Calculated properties

Within DFT-r2SCAN, CaNi4C (Cmcm) is found to have a net magnetic moment of 0.00 μB per atom.
Within DFT-r2SCAN, Sm3Pd7Ga4 (C2/m) (remark: 4f moments left out) is found to have a net magnetic moment of 0.00 μB per atom.